Calculated properties

At the RPBE on r2SCAN geometries level, Fe impurity in tetragonal MoSi2 [I4/mmm] (chemical potentials bounded by the elemental phases or spontaneous vacancy formation, competing compounds not considered) (remark: the same calculation in r2SCAN missed its lab check; may not be converged with the cell's size; this route is in doubt) shows an activation energy for Mo-vacancy-mediated diffusion at equilibrium under Mo-rich conditions, referenced to the most stable site of 9.42 eV and a Q (V_Mo mechanism, equilibrium, Si-rich, from the most stable site) of 7.85 eV.
According to r2SCAN+rVV10, a C atom (in C3H9O4Si; bonded to 2 H, O and C) of the adsorbed product of the step O-SiHMe(OEt)* + O3 → O-SiH(OEt)(OOOMe)* (earlier: SiHMe(OEt)2 binds at O-H and loses OEt as EtOH) on α-cristobalite SiO2 (101) with silanol number αOH = 4.9 nm⁻² (single silanols) (coverage = 0.61/nm2) (remark: the product may have lower forms) has a C-H bond distance of 1.09 Å, a C-O bond distance of 1.44 Å, a d(C–C) of 1.51 Å and a Δz above the uppermost heavy atom of the adsorbate-free surface of 2.1 Å.
At the HSE06 level, the As_Si-F_C complex in 4H-SiC [P6_3mc] (4H polytype, charge +1, spin 1/2, on the hexagonal site of Si and the quasi-cubic site of C, about C1 symmetry, nucleus: As with 3 C at 1.96 to 2.00 Å, part of the defect, 3.16 Å from the atom with the most spin) (remark: the isotropic part lacks core polarization; in a test radical the isotropic part was over 25% off the all-electron value) shows a ⁷⁵As principal hyperfine coupling constant of smallest magnitude of 759 MHz, a principal HFCC A(⁷⁵As), intermediate in magnitude of 783 MHz and a ⁷⁵As A-tensor principal value A3 (ordered by increasing magnitude) of 839 MHz.
At the DD-PBE0 on HSE06 geometries level, the F_O-N_O complex in anatase TiO2 [I4_1/amd] (charge +1, spin 1/2, about Cs symmetry, nucleus: O with 3 Ti at 1.91 to 2.00 Å, 2.79 Å from the atom with the most spin, mean of 2 alike) (remark: this charge is never the stable one) shows a ¹⁷O isotropic hyperfine coupling constant of -8.79 MHz, an anisotropic part b of the ¹⁷O hyperfine interaction (A∥ = a_iso + 2b) of -5.51 MHz, a ¹⁷O NQCC of -0.87 MHz and a ∫(ρ↑ − ρ↓) dV over the atom's Voronoi cell of 0.033 electrons.
According to PBE0-D3(BJ)//ωB97X-D3(BJ), the fragmentation of gaseous V(NCO)4 into V(NCO)3 and NCO⁻ upon electron capture (remark: not checked against measurements; a structure keeps a stray imaginary mode) has a thermodynamic threshold energy at 0 K of -0.12 eV.
According to r2SCAN, the V_C–Cl complex in orthorhombic Mo2C [Pbcn] (nearest neighbors of Cl: 6 Mo) has a d_min(Cl-Mo) of 2.25 Å and a distance from Cl to the nearest ideal C lattice site (vacant) of 0.13 Å.
According to one-shot HSE06 on r2SCAN+rVV10 orbitals and geometries, an unsupported 6-cation-layer (111) slab cleaved from ferroelectric o-ZrO2 (Pca21) (polar axis c, 1 OH⁻ on the positive face and 1 H⁺ on the negative face, with 2 Y for Zr and 1 O vacancy per 46 Å² cell, dopants in the middle layers) (remark: not checked against measurements) has a solution energy relative to bixbyite Y2O3 and monoclinic ZrO2 of 0.215 eV per Y.
At the DD-RSH-CAM level, the point defect Mo_Hf in CdI2-type HfS2 (remark: less sure for a partly filled d or f shell) shows a (0/+1) CTL above the VBM of 0.29 eV and a (0/+1) CTL below the CBM of 1.78 eV.